r²SCAN+rVV10 run on a single Cl adatom on Pt(100) finished: distance to the nearest Pt atom (at its lowest site) = 2.34 Å, height above the clean surface's outermost atom (at its lowest site) = 1.90 Å, Bader charge (at its lowest site) = -0.31 e, magnitude of its Hirshfeld spin moment (at its lowest site) = 0.00 μB
r²SCAN+rVV10 run on one W atom adsorbed on two Pt monolayers grown pseudomorphically on Ir(111) (remark: the added element's arrangement is assumed) finished: distance to the nearest Pt atom (at the easiest hop's saddle) = 2.32 Å, height above the clean surface's outermost atom (at the easiest hop's saddle) = 1.68 Å, Bader charge (at the easiest hop's saddle) = 1.07 e, magnitude of its Hirshfeld spin moment (at the easiest hop's saddle) = 0.65 μB